formula; case; functional; remark; result
CH3C(CH)C(CH2)CH3(a) → CH3C(CH)C(CH)CH3(a) + H(a) on the Ru(10-11) facet; -; RPBE//rev-vdW-DF2; not checked against measurements; reaction energy (each species adsorbed separately) -0.52 eV
In- and Nb-codoped o-ZrO2 (Pca2₁), In at 12.5% and Nb at 12.5% of the cation sublattice; cell and ions relaxed to zero stress, single Zr24In4Nb4O64 SQS cell, single-domain state, 1 along the long axis, 3 along P measured from the fluorite phase; hybrid DFT (HSE06); not checked against measurements; "piezoelectric constant e33 -2.01 C/m²; piezoelectric constant e31 -3.79 C/m²; piezoelectric constant e32 -2.35 C/m²; piezoelectric constant e15 -0.58 C/m²; piezoelectric constant e24 0.56 C/m²"